With HSEsol+SOC, we obtain for a (100) slab of LuCu<sub>2</sub>Si<sub>2</sub> (I4/mmm) (d<sub>slab</sub> = 3.9 Å) a density of states within about 0.2 eV of the Fermi level of 0.191 states/eV per atom.

Calculations on FeRhCo<sub>2</sub> (I-4m2) with r2SCAN+rVV10 yield a net moment of 1.91 μB/atom.

Calculations on Mn<sub>2</sub>Cr<sub>3</sub>AlSe<sub>8</sub> (R-3m) with HSE06 yield a theoretical widest gap near the Fermi level of 1.140 eV, a theoretical gap between filled and empty levels of 1.140 eV and a largest spin moment on one atom of 4.477 μB.

Calculations on a (001) slab of sodium hexafluoroscandate (Na<sub>3</sub>ScF<sub>6</sub>) (P2<sub>1</sub>/c) (d<sub>slab</sub> = 8.1 Å) with HSE06 yield an electron affinity of 0.89 eV.

With HSE06, we obtain for a (10-10) slab of NiAs-type niobium monosulfide (d<sub>slab</sub> = 16.9 Å) a theoretical band gap of 0.00 eV.

Calculations on Ga at the Al position in Cu<sub>7</sub>Al (Fm-3m) (substituted fraction x = 1/4) with PBEsol yield a density of states within about 0.4 eV of the Fermi level of 0.289 states/eV per atom.

With r²SCAN, we obtain for Al at the Zn position (next to 4 Ir and 4 Zn) in TaIrZn<sub>2</sub> (F-43m) (substituted fraction x = 1/16) (remark: doubtful: the moment doesn't fit the electron count, so bands are partly filled on this k-mesh) a theoretical gap between filled and empty levels of 0.000 eV.

With r2SCAN+D3(BJ), we obtain for a 2D form of WMoS<sub>3</sub>Se (Pmn2<sub>1</sub>) (thickness 1 layer) a mean electron mass of 0.40 m_e.

With RS-DDH, we obtain for Sb at the S position (site 2 of 2) in CsScS<sub>2</sub> (R3m) (substituted fraction x = 1/14) a theoretical widest gap near the Fermi level of 1.353 eV, a theoretical gap between filled and empty levels of 0.000 eV, a net spin moment of the cell of 1 μB and a largest spin moment on one atom of 0.429 μB.

With r²SCAN, we obtain for AgAuNi<sub>6</sub>In<sub>2</sub> (Cm) (remark: doubtful: it includes the strain energy of another functional's geometry) an energy of formation of 0.08 eV/atom.

Calculations on PbGeO<sub>4</sub> (Pnc2) with r²SCAN yield a density of 8.330 g/cm³, a mean distance to the nearest neighbour of 1.891 Å, a lattice constant b of 4.745 Å, a lattice constant c of 5.660 Å, a mean distance from Pb to its 6 nearest neighbours of 2.156 Å and a mean distance from Ge to its 6 nearest neighbours of 1.952 Å.

Calculations on Tl2HfBr2I4 (C2/m) with HSE06 yield a volume of 40.4 Å³/atom.

With PBEsol, we obtain for Ga<sub>2</sub>BN<sub>2</sub>As (Imm2) a bulk modulus of 160 GPa.

Calculations on Hf<sub>3</sub>Se<sub>4</sub> (C2/m) with rev-vdW-DF2 (remark: doubtful: it includes the strain energy of another functional's geometry) yield an energy of formation of -1.22 eV/atom.

With AM05, we obtain for F at the O position (site 4 of 4) in monazite-type calcium selenate (substituted fraction x = 1/16) a theoretical widest gap near the Fermi level of 2.746 eV and a theoretical gap between filled and empty levels of 0.534 eV.

Calculations on Ga<sub>5</sub>AlN<sub>5</sub>As (P3m1) with TPSSh yield a theoretical widest gap near the Fermi level of 0.311 eV and a theoretical gap between filled and empty levels of 0.311 eV.

With LDA, we obtain for RaCoO6At (P312) a mean electron mass of 1.02 m_e.

Calculations on a (100) slab of BeCd<sub>4</sub>Te<sub>5</sub> (Imm2) (d<sub>slab</sub> = 6.7 Å) with PBEsol yield an electron affinity of 3.72 eV.

Calculations on Sb substituting for Ta in C40 TaSi2 (P6422) (11.1% Sb) with r²SCAN yield a lattice constant a of 4.802 Å, a lattice constant c of 6.677 Å, a mean distance from the doped site to its 10 nearest neighbours of 2.831 Å and a change in volume per atom of 3.078 %.

With r²SCAN, we obtain for Nb at the Ti position in TiIrRhIn (I-4m2) (substituted fraction x = 1/8) a lattice constant a of 4.207 Å, a lattice constant c of 7.077 Å, a mean distance from the doped site to its 12 nearest neighbours of 2.833 Å and a change in volume per atom of 0.513 %.

Calculations on a neutral Au-on-Sn antisite defect in Pd<sub>9</sub>AuSn<sub>2</sub> (P4/mmm) (24-atom cell, chemical potentials of the pure elements) with PBEsol yield a defect formation energy of 1.75 eV.

With LDA, we obtain for a (0001)-cut slab of NiCu<sub>2</sub>Al<sub>2</sub> (slab thickness of about 10 Å, indexed in the ordered cell, Al atoms nearest the surface replaced with In) a theoretical band gap of 0.00 eV.

Calculations on ordered BaSb<sub>0.75</sub>As<sub>0.25</sub> (P1) with r²SCAN yield a volume of 38.8 Å³/atom.

Calculations on InAl4N2P3 (R3m) with SevenNet-l3i5 (machine-learned potential) yield a lowest optical phonon at the zone centre (negative if imaginary) of 51.77 cm⁻¹.